Compound, Space group, System, experiment, Functional, Remark, Result
triclinic Zn8Ti7TcN16, "P1, triclinic", -, -, r²SCAN, the magnetic order is undecided, largest atomic magnetic moment 0.50 μB; magnetic polarization J 0.03 T; energy of the lowest non-ferromagnetic order relative to the ferromagnetic state 0.0 meV per magnetic atom
kesterite AgCuZnSnSe4 (100), -, -, -, r²SCAN, "on (100), next to Se", r2SCAN H2(g) dissociative chemisorption barrier 1.126 eV; DFT-r2SCAN transition-state energy for bond cleavage in H2 1.13 eV
orthorhombic MgSnAsP, "I2_12_12_1, orthorhombic", interstitial Li (Li_{i}), -, a hydrogen-like model (on r2SCAN+rVV10's band mass), a hydrogen-like estimate, donor energy level below the bottom of the conduction band 0.02 eV; depth of the defect's deepest level from the nearer band edge 0.02 eV
trigonal Ca8Ti8Te7SO48, "P312, trigonal", -, -, r2SCANh, -, computed band gap 3.8 eV
tetragonal Ag2InBSe4, "I-4, tetragonal", -, -, DD-RSH-CAM with spin-orbit coupling, -, computed DD-RSH-CAM minimum direct gap minus fundamental gap 0.05 eV
cubic Ga4Sb3As, "P-43m, cubic", -, "GaAs0.25Sb0.75 (alloy, F-43m): band gap 0.68 eV (polycrystal, 300 K, optical)", HSE06+D3, -, computed E_g (direct) 0.87 eV; bandgap calculated with spin–orbit coupling (SOC) 0.30 eV; density ρ 5.70 g/cm3; energy above the convex hull of competing phases 24 meV/atom
orthorhombic SrCaSi, "Pnma, orthorhombic", -, -, G0W0@r2SCAN (with r2SCAN's spin-orbit coupling added), -, "computed lowest direct energy gap at the G0W0 level including spin–orbit interaction 1.02 eV; computed ΔE_g (direct minus fundamental, SOC-corrected G0W0) 0.02 eV"
tetragonal Mn6AlSi, "P4/mmm, tetragonal", -, -, r²SCAN, -, largest atomic magnetic moment 3.55 μB; magnetic polarization J 0.35 T; magnitude of the spin polarization at the Fermi level 77 %; energy of the lowest non-ferromagnetic order relative to the ferromagnetic state -195 meV per magnetic atom